{"compound": "Zr4RuCu", "space_group": "P4/mmm", "method": "DFT-r2SCAN", "remark": "metallic, and in good metals electrons carry most of the heat", "electronic thermal conductivity by Wiedemann Franz at 300 K [W/(m K)]": 30, "bulk over shear modulus": 2.24, "longitudinal sound speed [km/s]": 5.15, "transverse sound speed [km/s]": 2.72, "mean sound speed [km/s]": 3.05, "Debye temperature [K]": 338, "minimum lattice thermal conductivity [W/(m K)]": 0.82}
{"compound": "Sc3SbTe3", "space_group": "I4132", "method": "r²SCAN+rVV10", "mean Bader basin volume (Sc) [Å³]": 11.9, "mean Bader basin volume (Sb) [Å³]": 38.0, "mean Bader basin volume (Te) [Å³]": 41.8}
{"compound": "YBi3S6", "space_group": "P21/m", "method": "r²SCAN+rVV10", "electron effective mass [m_e]": 0.78}
{"compound": "Ca11GaP9", "space_group": "Iba2", "method": "r²SCAN + spin-orbit coupling", "valence spin splitting [meV]": 0.00, "conduction spin splitting [meV]": 1}
{"compound": "Sr2TeSe5", "space_group": "P21212", "method": "r²SCAN+rVV10", "nearest neighbours (Se–Se) [Å]": 2.42, "nearest neighbours (Te–Se) [Å]": 2.63, "nearest neighbours (Sr–Se) [Å]": 3.06}
{"compound": "Nb6IrSb", "space_group": "Pm-3", "method": "DFT-r2SCAN", "states at the Fermi level [per eV per atom]": 1.11}
{"compound": "CaRh6P4", "space_group": "P-6m2", "method": "DFT-r2SCAN", "bulk modulus [GPa]": 213}
{"compound": "RbLiMnSe2", "space_group": "I-4m2", "method": "r²SCAN+rVV10", "mean Bader basin volume (Rb) [Å³]": 28.1, "mean Bader basin volume (Li) [Å³]": 3.5, "mean Bader basin volume (Mn) [Å³]": 15.1, "mean Bader basin volume (Se) [Å³]": 38.4}
{"compound": "Ca2Ir3PtGa4", "space_group": "P-4m2", "method": "DFT-r2SCAN", "bulk modulus [GPa]": 131}
{"compound": "Ag5Cl2F5", "space_group": "P-1", "method": "DFT-r2SCAN", "field gradient Vzz (Cl) [×10²¹ V/m²]": 11.3, "field gradient's asymmetry (Cl)": 0.96, "quadrupole coupling size (Cl) [MHz]": 22.3, "highest NQR line (Cl) [MHz]": 12.7}
{"compound": "LaCu2Au", "space_group": "Cmcm", "method": "DFT-r2SCAN", "colour CIELAB (L*)": 78, "colour CIELAB (a*)": 5, "colour CIELAB (b*)": 4, "colour CIELAB (C*)": 6}
{"compound": "ScZr6Rh2", "space_group": "C2/m", "method": "DFT-r2SCAN", "bulk modulus [GPa]": 100}
{"compound": "Al2SeO6", "space_group": "Pnnm", "method": "r²SCAN shifted to the HSE06 gap", "refractive index at 589 nm (along a)": 1.79, "refractive index at 589 nm (along b)": 1.88, "refractive index at 589 nm (along c)": 1.85}
{"compound": "Ba2SrSb2", "space_group": "P-3m1", "method": "r²SCAN+rVV10", "volume [Å³/atom]": 42.2}
{"compound": "Cs3KV2Br9", "space_group": "C2/m", "method": "r²SCAN+U+rVV10", "energy above hull [meV/atom]": 58, "density [g/cm³]": 4.21}
{"compound": "Y3Ag4ScS8", "space_group": "R-3m", "method": "r²SCAN+rVV10", "nearest neighbours (Sc–S) [Å]": 2.64, "nearest neighbours (Y–S) [Å]": 2.72, "nearest neighbours (Ag–S) [Å]": 2.76}
{"compound": "AgAu2Zn2", "space_group": "P4/mbm", "method": "DFT-r2SCAN", "states at Fermi level with spin-orbit coupling [per eV per atom]": 0.25}
{"compound": "Tm2Au2In", "space_group": "P4/mbm", "method": "DFT-r2SCAN", "electrons per atom (filled shells, In 5p)": 2.4, "band centre from the Fermi level (filled shells, In 5p) [eV]": -2.48}
{"compound": "La6PtAs2", "space_group": "P-62m", "method": "r²SCAN+rVV10", "plasma frequency [eV]": 1.94, "rms Fermi velocity [×10⁵ m/s]": 2.35, "resistivity times mean free path [×10⁻¹⁶ Ω m²]": 32.8, "lowest plasma frequency [eV]": 1.77, "highest plasma frequency [eV]": 2.25, "resistivity times mean free path along best axis [×10⁻¹⁶ Ω m²]": 25.2}
{"compound": "AcCrO3", "space_group": "Pm-3m", "method": "r²SCAN+U", "largest spin moment within a sphere [μB]": 2.36}
{"compound": "CH5NTeZn", "space_group": "Pbca", "method": "DFT-HSE06", "theoretical band gap [eV]": 3.88}
{"compound": "Ba2In3Bi4", "space_group": "Cmce", "method": "r²SCAN+rVV10", "theoretical band gap with spin-orbit coupling [eV]": 0.00}
{"compound": "CaLa2TiO6", "space_group": "R-3", "method": "DFT-r2SCAN", "energy above hull [meV/atom]": 32, "cohesive energy [eV/atom]": 6.72, "density [g/cm³]": 5.64}
{"compound": "MgAl2Si6O16", "space_group": "P1", "method": "DFT-r2SCAN", "electrons per atom (filled shells, Al 3p)": 0.7, "band centre from the valence band top (filled shells, Al 3p) [eV]": -3.36, "electrons per atom (filled shells, Si 3p)": 0.9, "band centre from the valence band top (filled shells, Si 3p) [eV]": -4.57, "electrons per atom (filled shells, O 2p)": 5.2, "band centre from the valence band top (filled shells, O 2p) [eV]": -2.75}